compound & lab value & theory & result \\
\hline
cubic BaS(100)/cubic FeSi(100) heterointerface, lattice match 3 & - & r2SCAN+rVV10 with HSE06 band edges & valence-band offset (BaS minus FeSi) -1.48 eV; conduction-band offset (BaS minus FeSi) 0.126 eV \\
hexagonal BN(0001)/cubic CdS(111)A heterointerface, lattice match 2 & - & r2SCAN+rVV10 with HSE06 band edges & valence-band offset (BN minus CdS) -0.855 eV; conduction-band offset (BN minus CdS) 2.55 eV \\
tetragonal CaMoO4(001)/cubic ZnS(100) heterointerface & - & r2SCAN+rVV10 with HSE06 band edges & valence-band offset (CaMoO4 minus ZnS) -2.83 eV; conduction-band offset (CaMoO4 minus ZnS) -1.41 eV \\
cubic SnTe(100)/tetragonal Rb2CaH4(001) heterointerface & - & r2SCAN+rVV10 with HSE06 band edges & valence-band offset (SnTe minus Rb2CaH4) 2.42 eV; conduction-band offset (SnTe minus Rb2CaH4) -1.76 eV \\
cubic C(110)/pyroxene-type BiGaO3(001) heterointerface, lattice match 2 & - & r2SCAN+rVV10 with HSE06 band edges & valence-band offset (C minus BiGaO3) -0.0168 eV; conduction-band offset (C minus BiGaO3) 2.35 eV \\
Fm-3m NaCl(110) on Cmcm InI(111) & - & r2SCAN+rVV10 with HSE06 band edges & valence-band offset (NaCl minus InI) -3.44 eV; conduction-band offset (NaCl minus InI) 1.83 eV \\
tetragonal HgI2(001)/triclinic Ca2V2O7(101) heterointerface, lattice match 3 & - & r2SCAN+rVV10 with HSE06 band edges & valence-band offset (HgI2 minus Ca2V2O7) 1.03 eV; conduction-band offset (HgI2 minus Ca2V2O7) -1.71 eV \\
cubic CuBr(110)/cubic Ge(110) heterointerface & the interface of Ge with CuBr: valence band offset = 0.7 eV (in size, photoemission), conduction band offset = 1.6 eV (CuBr's edge is the higher, photoemission) & r2SCAN+rVV10 with HSE06 band edges & valence-band offset (CuBr minus Ge) -1.18 eV; conduction-band offset (CuBr minus Ge) 0.337 eV \\
cubic LiCl(100)/L-Mg2NF(001) heterointerface & - & r2SCAN+rVV10 with HSE06 band edges & valence-band offset (LiCl minus Mg2NF) -1.27 eV; conduction-band offset (LiCl minus Mg2NF) 2.95 eV \\
tetragonal BiOCl(001)/cubic ZnAl2O4(100) heterointerface & - & r2SCAN+rVV10 with HSE06 band edges & valence-band offset (BiOCl minus ZnAl2O4) 0.455 eV; conduction-band offset (BiOCl minus ZnAl2O4) -2.22 eV \\
cubic CaS(100)/tetragonal BaTiO3(100) heterointerface, lattice match 2 & - & r2SCAN+rVV10 with HSE06 band edges & valence-band offset (CaS minus BaTiO3) 1.65 eV; conduction-band offset (CaS minus BaTiO3) 1.77 eV \\
Fm-3m NaCl(100) on Pa-3 PtP2(110), fit 4 & - & r2SCAN+rVV10 with HSE06 band edges & valence-band offset (NaCl minus PtP2) -2.98 eV; conduction-band offset (NaCl minus PtP2) 1.95 eV \\
rock-salt MgO(100)/tetragonal Sr4P2O(101) heterointerface, lattice match 2 & - & r2SCAN+rVV10 with HSE06 band edges & valence-band offset (MgO minus Sr4P2O) -2.82 eV; conduction-band offset (MgO minus Sr4P2O) 1.96 eV \\
cubic BaS(100)/cubic Lu2O3(100) heterointerface & - & r2SCAN+rVV10 with HSE06 band edges & valence-band offset (BaS minus Lu2O3) 1.53 eV; conduction-band offset (BaS minus Lu2O3) -1.12 eV \\
hexagonal CdS(11-20)/trigonal CaMg2N2(10-11) heterointerface & - & r2SCAN+rVV10 with HSE06 band edges & valence-band offset (CdS minus CaMg2N2) -0.886 eV; conduction-band offset (CdS minus CaMg2N2) -2.00 eV \\
cubic CuI(110)/tetragonal CdZnTe2(001) [zincblende (100)] heterointerface & - & r2SCAN+rVV10 with HSE06 band edges & valence-band offset (CuI minus CdZnTe2) -0.189 eV; conduction-band offset (CuI minus CdZnTe2) 0.837 eV \\